Computed values

With r2SCAN on HSE06 geometries, we obtain for Sb_Sn-Ga_Sn in rutile stannic oxide (charge +1, spin 1/2, about Cs symmetry, nucleus: Sn with 6 O at 2.05 to 2.09 Å, 4.72 Å from the atom with the most spin, mean of 2 alike) (remark: the isotropic part lacks core polarization) a Fermi contact term of the ¹¹⁹Sn hyperfine interaction of 37.2 MHz and a ¹¹⁹Sn dipolar hyperfine coupling T (A∥ = a_iso + 2T) of -0.51 MHz.